- GaN$_{5}$Sc$_{4}$ (R-3m): PET-MAD-S 1.6 (machine-learned potential) mean atomic volume 11 Å³/atom
- Mo$_{2}$Nb (Cmmm): DFT (PBEsol) calculated band gap E$_{g}$ 0.0 eV
- KMg$_{4}$Sb$_{3}$ (R-3m), (0001) biaxial strain, ε$_{∥}$ = +3%, ε$_{⊥}$ = 0: HSE06 hybrid DFT (remark: without LO-TO splitting) highest-frequency Γ mode without LO–TO splitting 303 cm-1
- AlGa$_{2}$NP$_{2}$ (Imm2): AK13 (remark: doubtful) average electronic part of the relative permittivity 7.645, polarization-averaged long-wavelength refractive index 2.765